Q: What does DFT (PBEsol) give for c-boron arsenide (+2% strain along [001], no Poisson relaxation)?
A: The E_strained − E_unstrained is 4.552 meV atom⁻¹ and the longitudinal stress in uniaxial tension (+) or compression (−) is 5.408 GPa.

Q: What does DFT (PBEsol) give for Sb3GaN4 (space group P3m1)?
A: The mean atomic volume is 15.3 Å³ per atom.

Task: estimate the r²SCAN+D3(BJ)-ATM result for Ba2SrCl6 (space group P-62m).
Answer: mean atomic volume 27.5 Å³ per atom

Task: estimate the hybrid DFT (HSE06) result for the Ag-Sn compound Ag5Sn (space group P-62m, No. 189) (under biaxial strain of +1% in the (0001) plane).
Answer: theoretical electronic band gap 0.00 eV

Q: What does r²SCAN+D3(BJ) give for Ga2InPSb2 (space group P3m1, No. 156) (remark: doubtful: it includes the strain energy of another functional's geometry)?
A: The formation energy per atom is -0.18 eV/atom.

Task: estimate the EAM (force field) result for the Mo-Pt-Ni compound MoPtNi2 (space group I-4m2, No. 119).
Answer: frequency of the lowest Γ-point optical mode (negative values denote imaginary frequencies) 132.7 1/cm

Q: What does r²SCAN+D3(BJ) give for YLu2F3Br6 (space group C2/m) (-0.5% uniaxial strain along [001])?
A: The E_strained − E_unstrained is 0.080 meV atom⁻¹ and the longitudinal stress in uniaxial tension (+) or compression (−) is -0.184 GPa.

Task: estimate the DFT (r2SCAN) result for AuBa4LiC2O10 (space group I-42m, No. 121).
Answer: mean atomic volume 14.5 Å³ per atom

Q: What does rMS-RPBEl give for the Mg-Pd-Tl compound Mg4PdTl (space group I422, No. 97)?
A: The theoretical electronic band gap is 0.00 eV.

Q: What does DFT (r2SCAN) give for Li12BiSb3 (space group Pm-3m)?
A: The mean atomic volume is 17.8 Å³ per atom.

Q: What does BEEF-vdW give for the Nb-W-Al compound Nb3W2Al (space group P4/mmm, No. 123)?
A: The theoretical electronic band gap is 0.00 eV.

Task: estimate the DFT (r2SCAN) result for SrO2 (space group Pa-3).
Answer: formation energy per atom -2.04 eV/atom
Measurements on SrO2 (I4/mmm) find a formation enthalpy of -640 kJ/mol (298 K).

Q: What does hybrid DFT (HSE06) give for Sr2HgI4 (strontium mercury iodide) (space group R-3m, No. 166)?
A: The theoretical minimum direct energy gap is 4.123 eV.

Task: estimate the SCAN result for In7AlAs8 (indium aluminum arsenide) (space group F-43m, No. 216).
Answer: theoretical minimum direct energy gap 0.158 eV

Task: estimate the DFT (LDA) result for the Rh-Zn-In compound Rh3Zn2In (space group P4/mmm, No. 123).
Answer: theoretical electronic band gap 0.00 eV

Task: estimate the HSE06+D3(BJ) result for Sn2SiS3Se3 (space group P3m1, No. 156).
Answer: me* 0.48 m_e

Q: What does hybrid DFT (HSE06) give for Al2In3P2As3 (space group Imm2, No. 44) (sheared by +4.5% between the [100] and [001] axes)?
A: The theoretical electronic band gap is 1.38 eV.

Q: What does r²SCAN+SOC give for HfTa2NbC4 (space group Pmm2)?
A: The formation energy per atom is -0.84 eV/atom.

Task: estimate the PET-OMAD-S (machine-learned potential) result for Ge3Sn6C (space group R3m, No. 160) (external pressure of 3 GPa).
Answer: mean atomic volume 25.6 Å³ per atom

Q: What does optB88-vdW give for the Ca-Zn-In compound CaZnIn (space group C2/m, No. 12) (remark: doubtful: it includes the strain energy of another functional's geometry)?
A: The formation energy per atom is -0.43 eV/atom.

Q: What does RPA@r²SCAN give for NiAs-type SnPt?
A: The formation energy per atom is -0.63 eV/atom.
Experimentally, it has a formation enthalpy of -117 kJ/mol (NiAs type, 298 K).

Task: estimate the PET-OMAD-S (machine-learned potential) result for CdGePAs (space group I212121).
Answer: mean atomic volume 23.5 Å³ per atom

Task: estimate the EAM (force field) result for the Co-Ti-Fe compound Co4Ti3Fe (space group Im-3m, No. 229) (remark: without LO-TO splitting).
Answer: highest-frequency Γ mode without LO–TO splitting 352 1/cm

Task: estimate the DFT (PBEsol) result for Cu2AuBiSe4 (copper gold bismuth selenide) (space group I-42m, No. 121).
Answer: C33 85.19 GPa, C44 16.48 GPa, Γ-point frequency of the computational cell's topmost phonon branch 206.4 1/cm and ν_VRH 0.416